Compound  System  Method  d_min(Ir–As), q = -1 [Å]  off-center displacement of Ir (charge state -1) [Å]  d_min(Ir–As), q = -2 [Å]  off-center displacement of Ir (charge state -2) [Å]
CuAu-I Ga0.5Al0.5As  Ir_Ga, ordered alloy  DD-RSH-CAM  2.42  0.01  2.40  0.16